PBEsol ΔSCF on r²SCAN+rVV10 geometries predicts that an Al atom (in AlCl2; bonded to 2 Cl, and to 2 O of the surface) of the adsorbed product of the step O-H* + AlCl3 → O-AlCl2* + HCl on SiO2 (amorphous, 4.1 surface OH per nm²) (surface coverage 0.69 nm⁻²) (remark: not checked against measurements; one small patch, and a learned potential made the glass; the surface is metastable, as it has a lower form; the product may have lower forms) has an Al 2p3/2 CLS relative to Al coordinated to 3 Cl in an isolated AlCl3 molecule of -1.83 eV. PBEsol ΔSCF on r²SCAN+rVV10 geometries gives a surface Al atom (bonded to 3 O, and to N of the adsorbate; 0.3 Å above the adsorbate-free surface's top heavy atom; one of 2 alike) beside intact adsorbed SiH(NMe2)3 on clean (0001) face of Al2O3 in the alpha phase (surface coverage 0.73 nm⁻²) (remark: its lab check passed, but had no case like this) a ΔEB(Al 2p3/2) relative to the substrate line of -0.24 eV. RPBE ΔSCF on r²SCAN+rVV10 geometries gives a surface Al atom (bonded to 6 Ru and 3 Al, and to F of the adsorbate; 0.1 Å above the adsorbate-free surface's top heavy atom) beside adsorbed atomic F on bare RuAl(110) (coverage 1.00 per nm²) (remark: its lab check passed, but had no case like this) a ΔEB(Al 2p3/2) relative to the substrate line of 0.68 eV. r²SCAN ΔSCF on r²SCAN+rVV10 geometries gives a surface Al atom (bonded to F and 3 N; 1.8 Å below the surface's top heavy atom; one of 6 alike) of AlN(0001), with three F for every four top Al atoms (remark: its lab check passed, but had no case like this; the slab has an unscreened polarization field; the slab's own field lowers the top's lines by roughly 0.55 eV against the substrate's) a ΔEB(Al 2p3/2) relative to the substrate line of 0.65 eV and an Al 2p3/2 BE shift from the substrate line (initial-state part only) of 0.31 eV. PBEsol ΔSCF on r²SCAN+rVV10 geometries predicts that an Al atom (in CH3Al; bonded to C, and to 4 W of the surface) of reacted AlMe3 (split into CH3Al (on W) and 2 × CH3 (on W)) on bare W(110) (coverage 0.88 per nm²) (remark: not checked against measurements; other products may be lower) has a core-level Al 2p3/2 binding-energy shift (relative to Al bonded to 3 C in gaseous AlMe3, after adding the adsorbate-free surface's work function) of -2.41 eV. PBEsol ΔSCF on r²SCAN+rVV10 geometries gives an Al atom (in CH3AlCl; bonded to C and Cl, and to 2 O of the surface) of reacted AlMe2Cl (split into CH3AlCl (on O) and CH3 (on O)) on bare a-InGaZnO4 surface (surface coverage 0.86 nm⁻²) (remark: not checked against measurements; one small patch, and a learned potential made the glass; other products may be lower) an Al 2p3/2 binding energy shift relative to Al bonded to 2 C and Cl in gas-phase AlMe2Cl of -0.83 eV. r²SCAN ΔSCF on r²SCAN+rVV10 geometries gives a surface Al atom (bonded to 6 Ni and 4 Al, and to C of the adsorbate; level with the adsorbate-free surface's top heavy atom) beside intact adsorbed CH2 on clean (110) surface of NiAl (surface coverage 1.08 nm⁻²) (remark: its lab check passed, but had no case like this) a ΔEB(Al 2p3/2) relative to the substrate line of 0.34 eV, an Al 2p3/2 BE shift from the substrate line (initial-state part only) of 0.39 eV and a final-state (screening) contribution to the Al 2p3/2 binding energy shift from the substrate line of -0.05 eV. HSE06 ΔSCF on r²SCAN+rVV10 geometries gives an Al atom (bonded to O and 2 C, and to O of the surface) of intact adsorbed AlMe2(OiPr) on amorphous HfO2 with 6.7 OH per nm² (coverage 0.84 per nm²) (remark: not checked against measurements; one small patch, and a learned potential made the glass) an Al 2p3/2 binding energy shift vs. gaseous dimethylaluminum isopropoxide (reference Al bonded to O and 2 C) of -2.05 eV.